compound  symmetry  functional  remark  highest Γ-point phonon frequency of the simulation cell [cm⁻¹]  enthalpy of mixing ΔH_mix from the P63/mmc end members NaCuS and LiCuS [meV per atom]
ordered Na0.25Li0.75CuS  C2/m  HSE12s  doubtful: this method may have relaxed the cell to another structure than the given one  367.1  2.911